Calculated properties

r2SCAN gives Zn4Se2TeS (I-42m) a lattice constant a of 5.710 Å, a lattice constant c of 11.39 Å, a density of 5.177 g/cm³, a mean distance to the nearest neighbour of 2.413 Å and a shortest distance between two atoms of 2.351 Å.